| crystal | symmetry | case | functional | remark | result |
|---|---|---|---|---|---|
| MgHfPtPd | F-43m | neutral Pt-on-Mg antisite, 32-atom cell | mBEEF | - | electronic density of states near the Fermi level (within about 0.4 eV) 0.515 states/eV per atom |
| (010)-oriented monoclinic AuPtCa2 surface | P2_1/m | 8.8 Å thick | optB88-vdW | doubtful | electronic density of states near the Fermi level (within about 0.2 eV) 0.433 states/eV per atom |